First-principles data

HfZrCS (space group P-3m1, no. 164), neutral vacant Hf site, 32-atom supercell by r2SCAN+SOC -> N(E) within ~0.4 eV of E_F 0.247 states/eV per atom
K2Cu2GeS4 (space group P2/c, no. 13), Ca-for-K substitution (site 2 of 2), substitution level 1/8 by r²SCAN -> substitution energy 0.07 eV